1. A15 PtCr3, pressurized to 1.5 GPa: DFT (r2SCAN) D(E) averaged from about 0.2 eV below to about 0.2 eV above EF 1.431 states/eV per atom